Computed values

| Crystal | Space group | Case | Theory | Remark | E_onset (α = 10 μm⁻¹) [eV] | Reflectivity R(λ = 589 nm) [%] | Refractive index n (λ = 589 nm) | k at 589 nm | Refractive index n (λ = 193 nm) | k at 193 nm |
|---|---|---|---|---|---|---|---|---|---|---|
| Mg2Ti2Ir2InAl | P-4m2 | -0.5% biaxial strain in the (001) plane | LAK | - | 1.590 | 56.74 | 5.837 | 2.689 | 1.456 | 2.451 |
| CaNbVO6 | P-1 | P-1 order with 67% unlike pairs | DFT (PBEsol) | doubtful: it relaxed to a cell whose proportions differ from the given one's by over 8% | 3.039 | 17.10 | 2.410 | 0.000 | 1.980 | 1.101 |